## K3 O8 Ta1 [I$\bar{4}$2m, no. 121], +0.8% equibiaxial strain in (001)
PET-OMAD-S (machine-learned potential) results
volume: 15.1 A^3/atom